Calculations on LiFeTiO₄ (Imma) with r2SCAN+U yield an E_form of -2.51 eV atom⁻¹.